{"compound": "CsRb2ReO4 (cesium rubidium rhenium oxide)", "space_group": "P-42_1m", "method": "GGA-PBEsol", "theoretical band gap [eV]": 1.96}
{"compound": "intermetallic TiRhCoTl", "space_group": "I-4m2", "system": "on the lattice of TiRhCoCd", "method": "PBEsol+DMFT", "theoretical band gap [eV]": 0.00}